Calculated properties

At the MS1 level, BeIn2SiN4 (space group I-42m) shows a direction-averaged hole mass mh (harmonic mean) of 0.417 mₑ.